Crystal & Symmetry & System & Method & Result \\
\hline
BiNbS2Se2 & Pm & - & HSE06 & calculated bandgap 0.53 eV \\
(11-20) InGaNAs surface & P3m1 & 3.5 Å film & LDA & γ_surf 0.10 J m-2 \\